First-principles data

* Cd7Ga8SnP8S8 [P1]: r²SCANh theoretical Eg^SOC 1.47 eV, density 4.52 g/cc, ΔE vs. competing phases 87 meV atom⁻¹
* triclinic SnGa₈Si₇O₂₈ [P1, No. 1]: HSE06 hybrid DFT theoretical Eg^SOC 5.05 eV
* tetragonal GaIn₇As₈S₃₂ [I4̄, No. 82]: HSEsol theoretical Eg^SOC 2.94 eV, density 3.44 g/cc, ΔE vs. competing phases 75 meV atom⁻¹
* triclinic Mg₇PbSb₈F₄₀ [P1, No. 1]: HSE06 hybrid DFT theoretical Eg^SOC 5.47 eV
* monoclinic In₄Mg₈CuLi₃S₁₆ [Cm, No. 8]: HSE06 hybrid DFT theoretical Eg^SOC 2.94 eV
* triclinic Nb₈Ti₈ScSb₇O₄₈ [P1, No. 1]: r²SCANh theoretical Eg^SOC 3.32 eV, density 5.29 g/cc, ΔE vs. competing phases 28 meV atom⁻¹
* PbHf24Si7O64 [P-42m]: HSE06 hybrid DFT theoretical Eg^SOC 4.81 eV
* Sc15In32SbO72 [P3]: HSE06 hybrid DFT theoretical Eg^SOC 1.84 eV
* Zn15PbGe16As8P24 [P1]: r²SCANh theoretical Eg^SOC 1.04 eV, density 4.61 g/cc, ΔE vs. competing phases 36 meV atom⁻¹
* tetragonal Ti₁₆MgSr₇Ba₈O₄₈ [I4/mmm, No. 139]: r²SCANh theoretical Eg^SOC 3.06 eV, density 5.58 g/cc, ΔE vs. competing phases 37 meV atom⁻¹
* tetragonal Zn₁₆Mg₁₅PbS₃₂ [I4̄m2, No. 119]: r²SCANh theoretical Eg^SOC 2.62 eV, density 3.21 g/cc, ΔE vs. competing phases 49 meV atom⁻¹
* Zr9SnO20 [C2/m]: HSE06 hybrid DFT theoretical Eg^SOC 4.88 eV
* monoclinic ordered Ga₀.₁₂₅Al₀.₈₇₅N [Cm, No. 8]: HSE06 hybrid DFT theoretical Eg^SOC 5.24 eV, density 3.66 g/cc, ΔE vs. competing phases 3 meV atom⁻¹
* monoclinic CuTl₇S₈O₂₄F₈ [Cm, No. 8]: HSE06 hybrid DFT theoretical Eg^SOC 4.70 eV, density 4.40 g/cc, ΔE vs. competing phases 17 meV atom⁻¹
* tetragonal Ga₈Mg₁₅Ag₈CaTe₃₂ [I4̄, No. 82]: HSEsol theoretical Eg^SOC 1.88 eV, density 4.84 g/cc, ΔE vs. competing phases 26 meV atom⁻¹
* cubic Zn₂₆CdO₂₇ [F4̄3m, No. 216]: HSE06 hybrid DFT theoretical Eg^SOC 2.28 eV, density 5.72 g/cc, ΔE vs. competing phases 17 meV atom⁻¹
* cubic ordered ZnSe₀.₈₇₅S₀.₁₂₅ [F4̄3m, No. 216]: HSE06 hybrid DFT theoretical Eg^SOC 2.26 eV, density 5.06 g/cc, ΔE vs. competing phases 5 meV atom⁻¹
* Bi8In7AlO24 [P1]: r²SCANh theoretical Eg^SOC 3.74 eV, density 8.63 g/cc, ΔE vs. competing phases 54 meV atom⁻¹
* NaLa20Ag3S32 [I-4]: r²SCANh theoretical Eg^SOC 2.52 eV, density 5.17 g/cc, ΔE vs. competing phases 20 meV atom⁻¹
* Zn24Ga24AsO24N23 [Cm]: HSE06 hybrid DFT theoretical Eg^SOC 1.20 eV
* orthorhombic Sr₂₄Ge₇SiO₄₀ [Imm2, No. 44]: r²SCANh theoretical Eg^SOC 4.46 eV, density 5.17 g/cc, ΔE vs. competing phases 23 meV atom⁻¹
* monoclinic GaIn₇Sb₂₄S₄₈ [Cm, No. 8]: HSE06+D3 theoretical Eg^SOC 1.90 eV, density 4.56 g/cc, ΔE vs. competing phases 114 meV atom⁻¹
* triclinic Zn₇CdSr₁₆P₁₆ [P1, No. 1]: HSEsol theoretical Eg^SOC 1.50 eV, density 4.14 g/cc, ΔE vs. competing phases 1 meV atom⁻¹
* orthorhombic Mo₇Sc₁₆TeO₄₈ [Fmmm, No. 69]: r²SCANh theoretical Eg^SOC 2.97 eV, density 4.54 g/cc, ΔE vs. competing phases 56 meV atom⁻¹
* monoclinic Ti₇Mg₁₆GeO₃₂ [C2, No. 5]: r²SCANh theoretical Eg^SOC 4.99 eV, density 3.67 g/cc, ΔE vs. competing phases 10 meV atom⁻¹
* monoclinic SnBi₃₂Ca₁₅O₆₄ [C2/m, No. 12]: HSE06 hybrid DFT theoretical Eg^SOC 1.40 eV
* tetragonal Na₁₅KRb₈Sb₈Se₃₂ [I4̄, No. 82]: HSEsol theoretical Eg^SOC 2.52 eV, density 3.74 g/cc, ΔE vs. competing phases 4 meV atom⁻¹
* triclinic TiZn₁₆Ge₈Si₇N₃₂ [P1, No. 1]: r²SCANh theoretical Eg^SOC 4.04 eV, density 5.55 g/cc, ΔE vs. competing phases 9 meV atom⁻¹
* trigonal Al₇₂AsO₇₂N₂₃ [P3m1, No. 156]: HSE06 hybrid DFT theoretical Eg^SOC 3.92 eV
* triclinic Cd₈Hg₃PbS₁₂ [P1, No. 1]: HSEsol theoretical Eg^SOC 1.34 eV, density 5.70 g/cc, ΔE vs. competing phases 36 meV atom⁻¹
* triclinic Ga₂₇As₂₆N [P1, No. 1]: HSE06 hybrid DFT theoretical Eg^SOC 0.90 eV, density 5.28 g/cc, ΔE vs. competing phases 30 meV atom⁻¹
* tetragonal Ga₂₀Ag₃KS₃₂ [I4̄2m, No. 121]: HSE06 hybrid DFT theoretical Eg^SOC 2.38 eV, density 3.61 g/cc, ΔE vs. competing phases 30 meV atom⁻¹